compound	space group	case	theory	remark	result
ordered GaAs0.75P0.25	P-43m, no. 215	(100)-oriented surface, outermost layer a half-occupied layer of Ga, subsurface 2 As, from the bulk band edges	HSE06	-	ionization energy 4.97 eV
La2AgP2O	C2/m, no. 12	interstitial hydrogen (H_i), under the most favorable growth conditions for the defect	r2SCAN with HSE06 band edges	-	formation energy with Fermi level at valence band top (charge +1) 1.29 eV; formation energy with Fermi level at valence band top (charge -1) 1.78 eV
ordered Cd0.75Zn0.25Se	P-43m, no. 215	selenium-on-zinc antisite defect (Se_Zn)	r2SCAN+rVV10 with HSE06 band edges	further charges may be stable	unpaired electrons (charge +2) 0.00; unpaired electrons (charge +1) 1; unpaired electrons (charge 0) 0.00; unpaired electrons (charge -2) 0.00
Tl6TeO6	R-3, no. 148	(11-20)-oriented surface, outermost layer Tl, subsurface O, from the bulk band edges	r2SCAN	-	electron affinity 2.68 eV